First-principles data

When monoclinic Rb2TeBr2Cl2I2 (C2/m) is calculated with hybrid DFT (HSE06), the shortest I–neighbor distance in the first coordination shell is 2.932 angstrom and the longest I bond length in the first coordination shell is 2.932 angstrom. We ran SevenNet-l3i5 (machine-learned potential) on cubic Ni3Ge (Fm-3m) and found that its E_form is -0.24 eV/atom. Experiment gives Ni3Ge (Pm-3m) a formation enthalpy of -117 kJ/mol, or -0.303 eV/atom. We ran PET-MAD-S 1.6 (machine-learned potential) on tetragonal PdPt5Ti4 (P4/mmm) (remark: without LO-TO splitting) and found that its maximum zone-center phonon frequency (no LO-TO splitting) is 295 cm-1. We ran DFT (PBEsol) on Pb4MgSe4Te (R3m) and found that its E_form is -0.61 eV/atom. We ran DD-r2SCANH on monoclinic C2H9N4O4As (Cc) (pressure: 1 GPa) and found that its calculated smallest valence-to-conduction band gap at the same k-point is 8.505 eV. When monoclinic Cu2Ba2Te2Se (C2/m) is calculated with DFT (PBEsol), the conduction-band effective mass is 0.43 m_e. When tetragonal ZnNiPt2 (I4/mmm) (ISPIN = 1) is calculated with HISS (remark: doubtful: it includes the strain energy of another functional's geometry), the total energy minus that of the run with ferromagnetic starting moments is 1148 meV per Ni atom. When pyrochlore Sn2Gd2O7 (applied [110]–[001] shear of +5.4%) is calculated with SevenNet-l3i5 (machine-learned potential), the E(ε) − E(0) is 9.669 meV/atom and the shear stress σs is 4.249 GPa.